Simulation summary

## NV⁻ in diamond at (+2, +2, −1)% strain
r2SCAN hyperfine tensor with core polarisation results
isotropic ¹³C HFCC at C1: 135 MHz

## 3C-SiC:ClV⁺ (2.7% C-13, 7% Si-29) with strain (%) = (0, 0, +1)
VASP (PBE) and PyCCE results
isotropic ¹³C HFCC at C1: 36.1 MHz
number of nuclear memories per center: 0.942
T2* (Ramsey): 0.991 µs
spin coherence time T2: 0.964 ms